{"formula": "gas-phase reaction PMe2F → PMe2 + F", "xc": "PBE0-D3(BJ)", "P-L bond length in the reactant (L = leaving ligand, bound through F) [Å]": 1.620, "total Wiberg-Mayer bond index to the leaving ligand": 0.68, "relaxed bond stiffness (inverse compliance) of the bond being cleaved [N/m]": 428, "net Bader charge on the leaving group in the reactant [e]": -0.82, "vertical electronic dissociation energy (unrelaxed fragments) [kJ mol⁻¹]": 491}